With PET-OMat-S (machine-learned potential), we obtain for TaMnIr2 in Pmmm (+1.5% biaxial strain in the (001) plane) (remark: not the ground state) an energy relative to the unstrained cell of 7.657 meV/atom and a mean in-plane stress, positive in tension of 5.454 GPa. With DFT-HSE06, we obtain for Al2TiO5 (aluminum titanate) in Pnnm, No. 58 (under biaxial strain of +3% in the (010) plane, other dimensions fixed) (remark: doubtful: two programs disagree under PBEsol) an energy relative to the unstrained cell of 21.62 meV/atom. Calculations on Al5NbTi6 in P2/m, No. 10 (+1.5% shear deformation between [100] and [010]) with PET-OMAD-S (machine-learned potential) yield an energy relative to the unstrained cell of 0.903 meV/atom and a shear stress of 1.194 GPa. Calculations on ordered GaSb0.25As0.75 in Cm, No. 8 (+3% strain along [001], no Poisson relaxation) with DFT-PBEsol yield an energy relative to the unstrained cell of 7.697 meV/atom and a uniaxial stress, positive in tension of 3.337 GPa. Calculations on Li2MoF6 (lithium hexafluoromolybdate(IV)) in P312, No. 149 (-0.5% (0001) biaxial strain) with PET-OMat-S (machine-learned potential) yield an energy relative to the unstrained cell of 0.165 meV/atom and a mean in-plane stress, positive in tension of -0.448 GPa. Calculations on BaTi2O5 (barium dititanate) in Pnma, No. 62 (+1.6% uniaxial strain parallel to [010]) with DFT-PBEsol yield an energy relative to the unstrained cell of 1.752 meV/atom and a uniaxial stress, positive in tension of 2.635 GPa. Calculations on Al2Se3S2 in Cm (+1% uniaxial strain along [010]) with DFT-r2SCAN yield an energy relative to the unstrained cell of 0.685 meV/atom and a uniaxial stress, positive in tension of 0.952 GPa. Calculations on σ-AlTa2 in P42/mnm, No. 136 (+2.4% (001) biaxial strain) with EAM (force field) yield an energy relative to the unstrained cell of 16.99 meV/atom and a mean in-plane stress, positive in tension of 6.088 GPa.